Computed values

InSb(110) (F-43m) on top of LaAlO3(110) (Pm-3m) was studied in r²SCAN+rVV10, where its work per unit area to separate the interface into two free surfaces equals 0.626 J m-2, its minimum interfacial distance equals 2.06 angstrom and its interface dipole equals 0.392 eV.
Within r²SCAN+rVV10, LiTl(110) (Pm-3m) on top of CrO2(110) (P4_2/mnm) is found to have a work per unit area to separate the interface into two free surfaces of 2.72 J m-2, a minimum interfacial distance of 1.86 angstrom and a contact potential difference Φ(LiTl) − Φ(CrO2) of -2.58 eV.
Within r²SCAN+rVV10, P-3m1 MgBr2(0001) on Fm-3m Rb2S(111) is found to have a work per unit area to separate the interface into two free surfaces of 0.149 J m-2, a minimum interfacial distance of 3.50 angstrom and an interface dipole of 0.205 eV.
CuCl(110) (F-43m) on top of Ta3N5(001) (Cmcm) was studied in r²SCAN+rVV10, where its work per unit area to separate the interface into two free surfaces equals 1.29 J m-2, its minimum interfacial distance equals 1.93 angstrom and its interface dipole equals 1.43 eV.